CaPbSn2O6 [I-42m] was studied in MACE-MPA-0 (machine-learned potential) (remark: without LO-TO splitting), where its highest optical phonon frequency at Γ equals 689 cm^-1.